amorphous SiO2 with 4.1 OH per 100 Å² of surface, reaction O-H* + SiH2I2 → O-SiHI2* + H2 at a full inhibitor layer of (dimethylamino)trimethylsilane (bound by SiMe3(NMe2) + H* → SiC3H9* + C2H7N; 2.8 per nm²), less one molecule per cell,, 1.45 nm² slab cell, gas phase at 10 Pa
functional: transition-state theory on r2SCAN+rVV10
remark: not checked against measurements; a higher saddle may lie on the way; an unconfirmed saddle; one patch of a glass that a learned potential made; the slab has a lower form; with estimated vibrations
log10 of the first-order pre-exponential factor for reaction of the adsorbed species in s⁻¹ at 400 °C: 12.0
log k (base 10, k in s⁻¹) for the surface reaction from the adsorbed state at 400 °C: -0.9

clean (100)-oriented TiN surface, Mo(CO)6 adsorbed on a full inhibitor layer of butanethiol (bound by BuSH → C4H9S* + ½ H2; 5.6 per nm²), 1.78 nm² supercell
functional: rev-vdW-DF2//r2SCAN+rVV10
remark: not checked against measurements; its electronic state is in doubt; the reference layer relaxed to a lower form
molecular adsorption energy, E(surface + molecule) − E(surface) − E(molecule): -0.25 eV

amorphous HfO2 with 6.7 OH per 100 Å² of surface, reaction Mo(cht)(CO)3 → Mo(cht)(CO)2* + CO (Mo(cht)(CO)3 = tricarbonyl(cycloheptatriene)molybdenum), 1.19 nm² slab cell, gas phase at 10 Pa
functional: transition-state theory on rev-vdW-DF2//r2SCAN+rVV10
remark: this method missed its lab check on sticking probabilities; one patch of a glass that a learned potential made; the saddle may be that of another motion
E_a(from adsorbed state, 250 °C) in the Arrhenius rate law: 1.81 eV
log k (base 10, k in s⁻¹) for the surface reaction from the adsorbed state at 250 °C: -5.4
lg(k_rev/s⁻¹), T = 250 °C: 6.3
log10 of the reactive sticking coefficient at 250 °C: -15.3

bare W(110), reaction C7H18NO2Si* → C3H8N* + C4H10O2Si* at a full inhibitor layer of (3-aminopropyl)triethoxysilane (bound by APTES → SiC7H18NO2* + C2H5O*; 1.3 per nm²), 1.48 nm² cell
functional: r2SCAN+rVV10
Bader charge of the reacting N atom at the transition state: -1.14 e
Bader charge of the reacting C atom at the transition state: -0.43 e
Bader charge of the reacting Si atom at the transition state: 1.51 e

Ru(0001) (clean surface), Co(CO)3(NO) adsorbed, 1.01 nm² supercell
functional: r2SCAN+rVV10
minimum interatomic distance between C of the adsorbed molecule and Ru of the substrate surface: 2.04 Å
minimum interatomic distance between N of the adsorbed molecule and Ru of the substrate surface: 2.03 Å
minimum interatomic distance between Co of the adsorbed molecule and Ru of the substrate surface: 2.47 Å
largest relative Co–N bond length change (elongation) in the adsorbed molecule: 20 %
adsorbate net charge from Bader analysis: -1.60 e

bare Cu(111), reaction SiMe2Cl2 → C2H5Cl2Si* + H* (by C-H scission; SiMe2Cl2 = dichlorodimethylsilane), 0.88 nm² cell
functional: optB88-vdW//r2SCAN+rVV10
remark: not checked against measurements
reaction energy from the separated reactants to the adsorbed products, with the surface annealed: 0.21 eV